First-principles data

When a Zn dopant on a Ni site (11-fold site) in As<sub>4</sub>CaNi<sub>6</sub> in P-6m2, #187 (1 out of 18) is calculated with rMS-RPBEl (remark: doubtful: it includes the strain energy of another functional's geometry), the substitution energy is 0.82 eV.